{"formula": "α-cristobalite SiO2(101) with a single-silanol density of 4.9 nm⁻²", "case": "band of the O-H stretch of weakly hydrogen-bonded OH bonded to Si (the lower in wavenumber of 2 such; 3 modes per cell) at the reacting site before the step O-H* + Si(nPr)(OMe)3 → O-Si(nPr)(OMe)2* + MeOH, lateral cell size 1.6 nm²", "xc": "r2SCAN+rVV10", "remark": "not checked against measurements", "IR band intensity per simulation cell (electric field along the surface normal) [km/mol]": 54}
{"formula": "a-InGaZnO4 with 6.9 surface OH sites per nm²", "case": "band of the O-H stretch of OH bonded to Ga (one mode per cell) at the reacting site before the step O-SnMe3* + H2O → O-SnMe2(OH)* + CH4 (earlier: SnMe4 binds at O-H and loses Me as CH4), lateral cell size 1.2 nm²", "xc": "PBEsol", "remark": "not checked against measurements; one small patch, and a learned potential made the glass; rough, from few k-points", "sum of the two in-plane components of the infrared intensity per cell [km/mol]": 21}
{"formula": "β-Si3N4(0001) covered with NH2 (6.0 nm⁻²) and NH (6.0 nm⁻²)", "case": "band of the bend of NH bonded to two Si (mixed with the rock of NH2 bonded to Si; the lower in wavenumber of 2 such; one mode per cell) at the reacting site before the step N-MoF5* + NH3 → N-MoF4(NH2)* + HF (earlier: MoF6 binds at N-H and loses F as HF; one surface proton had also moved), lateral cell size 1.5 nm²", "xc": "r2SCAN+rVV10", "remark": "not checked against measurements", "IR band intensity per simulation cell (electric field along the surface normal) [km/mol]": 0.2}
{"formula": "clean Si(001)-2×1", "case": "band of the antisymmetric N-H stretch of NH2 bonded to Ge (one mode per cell) at the reacting site after the step NH3(g) → NH2* + H* (at neighbouring atoms of two dimers in one row (bare Ge and bare Ge)), 2.4 nm² cell", "xc": "PBEsol", "remark": "not checked against measurements; the product may have lower forms; rough, from few k-points", "sum of the two in-plane components of the infrared intensity per cell [km/mol]": 49}